compound; space group; case; functional; remark; ¹¹⁵In isotropic hyperfine constant [MHz]; ¹¹⁵In dipolar hyperfine coupling T (A∥ = A_iso + 2T) [MHz]
bixbyite indium sesquioxide; No. 206; technetium at the indium position, charge +2, spin 1, on the In site with 6 O at a mean 2.19 Å, about C2 symmetry, nucleus: In with 6 O at 2.12 to 2.36 Å, 3.87 Å from the atom with the most spin, mean of 2 alike; PBEsol on HSE06 geometries; the isotropic part lacks core polarization; 2.62; 1.01
zinc-blende indium(III) phosphide; -; arsenic at the indium position, charge +1, spin 1/2, about Td symmetry, nucleus: In with 4 P at 2.56 to 2.57 Å, 6.5 Å from the atom with the most spin, mean of 12 alike; hybrid DFT (HSE06); the isotropic part lacks core polarization; 16.2; 1.00